{"formula": "amorphous Ge46Te5Se49 (at.%)", "xc": "r²SCAN+rVV10", "remark": "a learned potential made the glass", "density [g/cm3]": 4.782, "Young's modulus [GPa]": 27.1, "average coordination number Z": 2.88, "bond length (mean) [Å]": 2.498, "ΔE_form [eV/atom]": -0.128}
{"formula": "amorphous Ge30Te30As20Sb20", "xc": "r²SCAN+rVV10", "remark": "a learned potential made the glass", "density [g/cm3]": 5.547, "Young's modulus [GPa]": 31.0, "average coordination number Z": 3.06, "bond length (mean) [Å]": 2.657, "ΔE_form [eV/atom]": 0.0835}
{"formula": "amorphous Al50Si50 oxynitride with 34% N", "xc": "r²SCAN+rVV10", "remark": "a learned potential made the glass", "density [g/cm3]": 2.877, "Young's modulus [GPa]": 152, "average number of nearest neighbors per cation": 4.21, "bond length (mean) [Å]": 1.764, "ΔE_form [eV/atom]": -2.37}
{"formula": "amorphous (HfO2)0.533(SrO)0.244(Al2O3)0.111(BaO)0.111", "xc": "r²SCAN+rVV10", "remark": "a learned potential made the glass", "density [g/cm3]": 6.600, "Young's modulus [GPa]": 91.1, "average number of nearest neighbors per cation": 5.89, "bond length (mean) [Å]": 2.249, "ΔE_form [eV/atom]": -3.51}
{"formula": "Fe84B8P8 glass (at.%)", "xc": "DFT (r2SCAN)", "remark": "a learned potential made the glass", "density [g/cm3]": 7.311, "average coordination number Z": 12.3, "bond length (mean) [Å]": 2.537, "ΔE_form [eV/atom]": 0.00194}
{"formula": "amorphous Ge19As20S61 (at.%)", "xc": "hybrid DFT (HSE06)", "remark": "a learned potential made the glass", "calculated gap without tail states [eV]": 2.93}
{"formula": "amorphous Si78Al22 oxide", "xc": "r²SCAN+rVV10", "remark": "a learned potential made the glass", "density [g/cm3]": 2.358, "Young's modulus [GPa]": 78.6, "average number of nearest neighbors per cation": 4.01, "bond length (mean) [Å]": 1.648, "ΔE_form [eV/atom]": -3.00}
{"formula": "amorphous TiO2–TeO2 (87 mol% TiO2, 13 mol% TeO2)", "xc": "r²SCAN with HSE06's shift", "remark": "a learned potential made the glass", "calculated optical band gap Eg from the Tauc plot [eV]": 3.77, "refractive index n at λ = 633 nm": 2.418}
{"formula": "amorphous Si0.84Zr0.16O0.8N0.8", "xc": "r²SCAN with HSE06's shift", "remark": "a learned potential made the glass", "calculated optical band gap Eg from the Tauc plot [eV]": 3.94, "refractive index n at λ = 633 nm": 1.904}
{"formula": "amorphous (SiO2)0.67(GeO2)0.283(B2O3)0.047", "xc": "DFT (r2SCAN)", "remark": "a learned potential made the glass", "static dielectric constant ε0": 4.16}
{"formula": "amorphous Ge27As41Te20S12 (at.%)", "xc": "DFT (r2SCAN)", "remark": "a learned potential made the glass", "static dielectric constant ε0": 17.6}
{"formula": "amorphous Si33N17O10H40 (at.%, 2.318 g/cc)", "xc": "r²SCAN+rVV10", "remark": "a learned potential made the glass", "Young's modulus [GPa]": 89.5, "bond length (mean) [Å]": 1.774, "ΔE_form [eV/atom]": -0.705, "hydrostatic pressure P [GPa]": 6.6}
{"formula": "amorphous Si50Te50", "xc": "r²SCAN+rVV10", "remark": "a learned potential made the glass", "density [g/cm3]": 4.091, "Young's modulus [GPa]": 28.8, "average coordination number Z": 3.02, "bond length (mean) [Å]": 2.486, "ΔE_form [eV/atom]": 0.0681}
{"formula": "amorphous Zn69In31 oxide", "xc": "DFT (r2SCAN)", "remark": "a learned potential made the glass", "static dielectric constant ε0": 12.9}
{"formula": "amorphous Ge17As20Se63 (at.%)", "xc": "DFT (r2SCAN)", "remark": "a learned potential made the glass", "static dielectric constant ε0": 9.35}
{"formula": "amorphous Si58N29C8H5 (2.353 g/cc)", "xc": "r²SCAN with HSE06's shift", "remark": "a learned potential made the glass; this method failed a lab check: refractive index", "refractive index n at λ = 633 nm": 2.870}
{"formula": "amorphous (ZnO)0.54(SiO2)0.26(WO3)0.2", "xc": "r²SCAN with HSE06's shift", "remark": "a learned potential made the glass", "calculated optical band gap Eg from the Tauc plot [eV]": 4.08, "refractive index n at λ = 633 nm": 1.821}
{"formula": "amorphous Ta69Nb16Zr15 oxide", "xc": "DFT (r2SCAN)", "remark": "a learned potential made the glass", "static dielectric constant ε0": 20.4}
{"formula": "amorphous Si43C50O7 (at.%, 2.719 g/cc)", "xc": "r²SCAN+rVV10", "remark": "a learned potential made the glass", "Young's modulus [GPa]": 253, "bond length (mean) [Å]": 1.865, "ΔE_form [eV/atom]": -0.0155, "hydrostatic pressure P [GPa]": -7.3}
{"formula": "amorphous C52B20N16Si12 (3.275 g/cc)", "xc": "r²SCAN with HSE06's shift", "remark": "a learned potential made the glass; this method failed a lab check: refractive index", "refractive index n at λ = 633 nm": 2.893}
{"formula": "amorphous Mo55B40N5 (at.%)", "xc": "DFT (r2SCAN)", "remark": "a learned potential made the glass", "density [g/cm3]": 8.348, "average coordination number Z": 10.9, "bond length (mean) [Å]": 2.524, "ΔE_form [eV/atom]": -0.119}
{"formula": "amorphous Si21.9Ta13.5O38.8N25.8", "xc": "a learned potential", "density [g/cm3]": 4.818, "atomic number density [atoms/nm³]": 71.95, "coordination number averaged over all cations": 4.424}
{"formula": "amorphous Si15Te50S35 (at.%)", "xc": "r²SCAN with HSE06's shift", "remark": "a learned potential made the glass", "refractive index n at λ = 1550 nm": 3.567}
{"formula": "amorphous Sn15Ge40Sb15S30 (at.%)", "xc": "r²SCAN with HSE06's shift", "remark": "a learned potential made the glass", "refractive index n at λ = 1550 nm": 4.629}